Task: estimate the DFT-r2SCAN result for CuGa3Sc4 [R-3m].
Answer: calculated energy band gap 0.00 eV